formula & space group & method & energy to create one sulfur vacancy on a crystal facet [eV] \\
\hline
Zn3In2S6 & P3m1 & r2SCAN+rVV10 & 0.91 \\